{"compound": "V3TiO6", "space_group": "R3, rhombohedral", "method": "OFR2", "remark": "doubtful: it includes the strain energy of another functional's geometry", "excess enthalpy over a mechanical mixture of R-3c V2O3 and R-3c Ti2O3 [meV/atom]": -16.64}